Calculated properties

Crystal, Case, Method, Remark, "Ga 2p chemical shift in binding energy, referenced to the average of all Ga sites in the defect-free film [eV]"
amorphous Ga2O3, "Ga atom (neighbours O at 1.82, 1.82, 1.85, 2.10 and 2.19 Å; nearest metal Ga at 2.94 Å; 2.52 Å from the defect) at interstitial H (charge +1; as a hydroxyl; nearest metals Ga at 2.5 Å, Ga at 2.5 Å, Ga at 2.6 Å, Ga at 2.8 Å and Ga at 2.8 Å)", LAK ΔSCF on r2SCAN geometries, "not checked against measurements; a learned potential made the glass; without the cell's charged background, about 0.2 eV higher per unit of positive charge", 0.12
amorphous In-Ga oxide (In:Ga = 1:5), "Ga atom (with a share of the trapped electrons; neighbours O at 1.88, 1.96, 2.02 and 2.06 Å; nearest metal Ga at 2.63 Å; 1.71 Å from the defect) at an O vacancy (charge 0; the missing O was bonded to 3 Ga; nearest metals Ga at 1.5 Å, Ga at 1.7 Å, Ga at 1.9 Å, Ga at 3.6 Å and Ga at 3.6 Å)", r2SCAN ΔSCF, not checked against measurements; a learned potential made the glass, -0.43
amorphous In-Ga-O with In:Ga = 1:2, "Ga atom (with a share of the trapped electrons; neighbours O at 1.85, 1.93 and 2.02 Å; nearest metal Ga at 2.47 Å; 1.75 Å from the defect) at an O vacancy holding one H (charge -1; as H on metal; the missing O was bonded to 2 Ga; nearest metals Ga at 1.4 Å, Ga at 1.7 Å, Ga at 2.6 Å, In at 2.9 Å and In at 3.5 Å)", HSE06 ΔSCF on r2SCAN geometries, "not checked against measurements; a learned potential made the glass; metals trap two of the electrons, and in HSE06 such forms are almost never as stable as charge +1; without the cell's charged background, about 0.2 eV higher per unit of positive charge", -0.55
amorphous Ga-Zn-O with Ga:Zn = 5:1, "Ga atom (with a share of the trapped electrons; neighbours O at 1.84, 1.89 and 1.93 Å; nearest metal Ga at 2.39 Å; 2.46 Å from the defect) at an O vacancy holding one H (charge -1; as H on metal; the missing O was bonded to 3 Ga; nearest metals Ga at 1.9 Å, Ga at 2.0 Å, Ga at 2.5 Å, Ga at 2.9 Å and Zn at 3.0 Å)", r2SCAN ΔSCF, "not checked against measurements; a learned potential made the glass; metals trap two of the electrons; includes a lasting rearrangement of the glass; without the cell's charged background, about 0.2 eV higher per unit of positive charge", -0.91
a-In–Ga–Zn–O with cation ratio In:Ga:Zn = 1:4:1, "Ga atom (neighbours O at 1.86, 1.88, 1.94 and 2.17 Å; H at 1.64 Å; nearest metal Ga at 3.00 Å; 1.64 Å from the defect) at an O vacancy holding one H (charge -1; as H on metal; the missing O was bonded to 1 In and 2 Ga; nearest metals In at 1.8 Å, Ga at 1.8 Å, Ga at 2.4 Å, Ga at 3.2 Å and Ga at 3.3 Å)", HSE06 ΔSCF on r2SCAN geometries, "not checked against measurements; a learned potential made the glass; metals trap two of the electrons, and in HSE06 such forms are almost never as stable as charge +1; without the cell's charged background, about 0.2 eV higher per unit of positive charge", -0.57